Calculated properties

formula	space group	theory	remark	heat of formation [eV/atom]	expt.
GeZnO2	No. 99	r²SCAN+rVV10	-	-1.12	-
palladium cobalt silicide Pd4Co2Si3	No. 38	r²SCAN+rVV10	doubtful	-0.51	-
FeSi	P6/mmm	GGA-PBE	-	-0.32	FeSi (P213): formation enthalpy -80.33 kJ/mol (298 K)
ordered LiCl0.5Br0.5	No. 156	optB88-vdW	-	-1.96	-